Calculated properties

gaseous Co(C2Me2)(CO)2(NO), name: (2-butyne)dicarbonyl(nitrosyl)cobalt by ωB97M-V//ωB97X-D3(BJ) (remark: spin-contaminated) => Co 3d weight in the hole orbital created by vertical ionization 60 %, C 2p weight in the hole orbital created by vertical ionization 12 %, N 2p weight in the hole orbital created by vertical ionization 11 %, O 2p weight in the hole orbital created by vertical ionization 11 %, r.m.s. radius of the orbital that loses an electron on vertical ionisation 1.6 Å